Q: What does r2SCAN+rVV10 give for the reaction O-SiH2Me* + NH3 → O-SiHMe(NH2)* + H2 (co-reactant's ligand exchange; following O-H* + SiH3Me → O-SiH2Me* + H2; the grafted Si is bonded to one O of the surface) on (101) face of α-cristobalite (SiO$_2$) bearing 4.9 single silanols (≡Si–OH) per square nanometre (1.63 nm² cell)?
A: The highest occupied level of the slab (before the step, relative to vacuum) is -7.92 eV, the lowest unoccupied level of the slab (before the step, relative to vacuum) is -1.47 eV and the change in the cell's outward dipole (at the transition state, from the surface before the step) is 0.49 e Å.